First-principles data

GAM predicts that orthorhombic Zr3CuN [Pmmm] has a volume of 17.7 Å³ per atom.